We ran r2SCAN on MoCo3Si4 (space group R3) and found that its unit-cell parameter a is 6.377 Å and its cell length c is 8.013 Å.
When arsenic incorporated on the selenium sublattice (AsSe) in WMoS3Se (space group P-3m1, No. 164) (1 in 6) is calculated with r2SCAN+D3(BJ), the unit-cell parameter a is 3.204 Å, the cell length c is 24.86 Å, the doped-site bond distance d_avg, averaged over the 3 nearest neighbours is 2.527 Å and the lattice volume change on a per-atom basis is -0.643 %.
When vanadium incorporated on the tin sublattice in Ag2FeSnSe4 (space group Pmn2_1, No. 31) (1 in 4) is calculated with r2SCAN, the unit-cell parameter a is 8.148 Å, the cell length b is 7.318 Å, the cell length c is 6.936 Å, the doped-site bond distance d_avg, averaged over the 4 nearest neighbours is 2.379 Å and the lattice volume change on a per-atom basis is -1.754 %.
We ran PBEsol on a (100)-oriented slab of CaPd2Sn (about 8 Å thick (on the ordered crystal's own axes)) and found that its unit-cell parameter a is 6.187 Å, its cell length b is 7.122 Å, its ⟨d_NN⟩ is 2.693 Å and its thickness excluding van der Waals radii is 6.348 Å.
When BaRhBiO6 (space group P312) is calculated with r2SCAN, the unit-cell parameter a is 5.425 Å and the cell length c is 5.730 Å.
When iron incorporated on the aluminum sublattice (FeAl) in Ca4Al6O13 (space group I-43m, No. 217) (1 in 12) is calculated with HSE06, the unit-cell parameter a is 8.820 Å, the doped-site bond distance d_avg, averaged over the 4 nearest neighbours is 1.866 Å and the lattice volume change on a per-atom basis is 0.728 %.
When HfCu4Zn4 (space group I4/mmm, No. 139) is calculated with r2SCAN, the unit-cell parameter a is 8.434 Å and the cell length c is 3.477 Å.
We ran r2SCAN on aluminum incorporated on the antimony sublattice (AlSb) (6-fold site) in Sb4Te3 (space group R-3m, No. 166) (1 in 16) and found that its unit-cell parameter a is 4.279 Å, its cell length c is 43.60 Å, its doped-site bond distance d_avg, averaged over the 6 nearest neighbours is 2.878 Å and its lattice volume change on a per-atom basis is -0.851 %.
When Se substituting for I in a sheet of La2GeI2 (1 in 14) is calculated with r2SCAN, the unit-cell parameter a is 4.491 Å, the thickness excluding van der Waals radii is 7.533 Å, the doped-site bond distance d_avg, averaged over the 3 nearest neighbours is 2.897 Å and the relative change in area per atom is -0.563 %.
When Sb6SSe3Te5 (space group P1, No. 1) is calculated with r2SCAN+D3(BJ), the unit-cell parameter a is 4.161 Å, the cell length b is 10.32 Å and the cell length c is 11.02 Å.
When platinum incorporated on the niobium sublattice (PtNb) (site 1 of 2) in beta-BiNbO4 (1 in 4) is calculated with r2SCAN, the unit-cell parameter a is 5.536 Å, the cell length b is 7.653 Å, the cell length c is 7.745 Å, the doped-site bond distance d_avg, averaged over the 6 nearest neighbours is 1.982 Å and the lattice volume change on a per-atom basis is -2.881 %.
When TaMo3Se7Te (space group P3m1) is calculated with r2SCAN+D3(BJ), the unit-cell parameter a is 3.369 Å and the cell length c is 26.13 Å.